{"compound": "Ti2BaO5", "space_group": "Pnma", "system": "(100) plane strained biaxially by +0.75%", "method": "GGA-PBEsol", "hole eff. mass (directional harmonic avg.) [mₑ]": 5.621, "energy difference ΔE with respect to the unstrained lattice [meV atom⁻¹]": 0.835, "average in-plane stress (tensile positive) [GPa]": 1.459}